Simulation summary

Ni3B (space group Pnma, orthorhombic), (111) surface plane, without spin polarization | r2SCAN | work function 4.73 eV
ThSi2 (space group P6/mmm, hexagonal), (21-30) surface plane | r2SCAN | work function 3.89 eV